Computed values

diffusion of O along the coincidence interface between Rh(111) and N-terminated TiN(111), matched at 16:13 surface cells, rotated by 13.9°, TiN strained by -0.4% and -0.4% / RPBE (remark: the same calculation in r2SCAN missed its lab check; an idealized interface) / relative energy of substitutional O, referenced to the most stable O state there: 0.00 eV
O diffusing along the (11-24)[1-100] STGB of hcp Ru / RPBE (remark: the same calculation in r2SCAN missed its lab check) / relative energy of substitutional O, referenced to the most stable O state there: 0.65 eV / interstitial O energy relative to the most stable O site there: 0.00 eV
oxygen diffusion in the Al lattice / DFT-r2SCAN (remark: this method missed its lab check) / relative energy of substitutional O, referenced to the most stable O state there: 0.62 eV / interstitial O energy relative to the most stable O site there: 0.00 eV
diffusion of oxygen along the Σ5 (310)[001] symmetrical tilt grain boundary in body-centered cubic niobium / DFT-r2SCAN (remark: this method missed its lab check) / relative energy of substitutional O, referenced to the most stable O state there: 1.30 eV / interstitial O energy relative to the most stable O site there: 0.00 eV